First-principles data

[r2SCAN] Pd3In [Pm-3m], Co substituting for In, 1 in 8 (remark: doubtful: a missing or small moment may come from starting with too little spin, or none): density of states within about 0.4 eV of the Fermi energy = 0.874 states/eV per atom
[r2SCAN] Ca2La2Ag8Si7Ge [Imma], far pair: density of states within about 0.4 eV of the Fermi energy = 0.268 states/eV per atom, pair interaction energy E_int (negative values indicate attraction) = -0.001 eV
[PBEsol] Sc2C [P-3m1], point defect Hf(Sc), substituted fraction x = 1/18: density of states within about 0.4 eV of the Fermi energy = 0.828 states/eV per atom
[HSE06] Y2Pt3AlGe4 [P-4m2]: density of states within about 0.4 eV of the Fermi energy = 0.202 states/eV per atom
[r2SCAN] Zr3C2O [C2/m], point defect F(O), substituted fraction x = 1/6: density of states within about 0.4 eV of the Fermi energy = 0.259 states/eV per atom
[PBEsol] MgY2MnB [P4/mmm] (remark: doubtful: the average over energy may be far from the value at the Fermi level itself, and can even change the other way): density of states within about 0.4 eV of the Fermi energy = 0.767 states/eV per atom
[r2SCAN] La2Au3AgSi4 [P-4m2]: density of states within about 0.4 eV of the Fermi energy = 0.307 states/eV per atom
[BEEF-vdW] NbPt5Cu2 [C2/m]: density of states within about 0.4 eV of the Fermi energy = 0.617 states/eV per atom
[GAM] LaIr2SnGe [P4/nmm], point defect In(Ge), substituted fraction x = 1/8: density of states within about 0.4 eV of the Fermi energy = 0.682 states/eV per atom
[PBEsol] CaIrO3 [P6322], point defect Pt(Ir), substituted fraction x = 1/6: density of states within about 0.4 eV of the Fermi energy = 0.364 states/eV per atom
[r2SCAN] YRh2Pt [C2/m], point defect Al(Pt) (site 1 of 2), substituted fraction x = 1/9: density of states within about 0.4 eV of the Fermi energy = 0.658 states/eV per atom
[r2SCAN+rVV10] W3Mo2GeSi9 [Fmm2], point defect V(W)^0 (next to 10 Si), supercell of 45 atoms: density of states within about 0.4 eV of the Fermi energy = 0.121 states/eV per atom
[optPBE-vdW] Pd3NiSn6 [P21/c], point defect Sn(i)^0, supercell of 40 atoms: density of states within about 0.4 eV of the Fermi energy = 0.409 states/eV per atom
[PBEsol] TiTaCN [R3m]: density of states within about 0.4 eV of the Fermi energy = 0.328 states/eV per atom
[MS-B86bl] Y3ZnGa2 [P-3m1]: density of states within about 0.4 eV of the Fermi energy = 0.554 states/eV per atom
[vdW-DF3-opt2] LaCuPdSb2 [P4/nmm], point defect V(Sb)^0 (4-fold site), supercell of 40 atoms: density of states within about 0.4 eV of the Fermi energy = 0.411 states/eV per atom